Within DD-PBE0 on HSE06 geometries, Sn on Hf's site next to Y on Hf's site in monoclinic HfO2 (P21/c) (charge +1, spin 1, about C1 symmetry, nucleus: Hf with 7 O at 2.01 to 2.34 Å, 3.8 Å from the atom with the most spin) (remark: the isotropic part lacks core polarization) is found to have an isotropic component of the ¹⁷⁷Hf hyperfine tensor of -12.4 MHz and a ¹⁷⁷Hf anisotropic hyperfine parameter b (A∥ = a + 2b) of 0.52 MHz.